First-principles data

C-doped BP (F-43m, 6.7×10²⁰ cm⁻³, 1.56% of B sites substituted), periodic charge-neutral doping, pristine r2SCAN lattice constants, SOC not included | HSE06 on r2SCAN geometries (remark: this method missed its lab check; the Fermi level is uncertain) | Fermi energy referenced to the VBM 2.033 eV
amorphous InGaZnO_x (In/Ga/Zn molar ratio 2/1/3), In atom (neighbours O at 2.07, 2.20, 2.25 and 2.36 Å; H at 1.76 Å; nearest metal In at 3.29 Å; 1.76 Å from the defect) at an O vacancy holding two H (charge 0; as two H on metals; the missing O was bonded to 3 In and 1 Zn; nearest metals In at 2.0 Å, Zn at 2.3 Å, In at 2.5 Å, In at 2.5 Å and Zn at 2.6 Å) | r2SCAN meta-GGA (remark: not checked against measurements; a learned potential made the glass; with the core hole its sign may differ) | In 1s XPS binding energy shift (initial-state approximation) referenced to the mean of all In sites in the defect-free film 0.49 eV | defect-induced initial-state shift in the In 1s binding energy of the same atom 0.25 eV
the reactant complex of the gas-phase protolysis Hf(NH2)3Cl + NH3 → Hf(NH2)4 + HCl, singlet | ωB97X-D3(BJ) | entropy relative to the separated reactants at 298 K and 1 bar -134.6 J/(mol K) | net Hirshfeld charge on the first reactant moiety -0.25 e
B1 MgO, Bi at the Mg position (Bi_Mg), q = +3, defect density 1×10²⁰ cm⁻³, without phonon-carrier scattering | HSE06 (partly with r2SCAN force constants) + T-matrix and Boltzmann transport (remark: the same calculation in r2SCAN missed its lab check on dopants that give free carriers) | LTC at 300 K with the defect modelled solely by its mass difference ΔM 41.7 W m⁻¹ K⁻¹